First-principles data

We ran PBEsol on a neutral sulfur vacancy defect in stannite Cu2HgGeS4 in I-42m, no. 121 ((001)-oriented, in-plane biaxial strain of +1.5%, supercell size 32 atoms) and found that its mean outward shift of the defect site's first shell of neighbours is -0.232 Å and its largest shift of a host atom is 1.601 Å.
We ran PBE on a neutral sulfur vacancy defect (next to 3 Sn) in ZrSn3S8 in R-3m, no. 166 (24-atom supercell) and found that its mean outward shift of the defect site's first shell of neighbours is 0.061 Å and its largest shift of a host atom is 0.577 Å.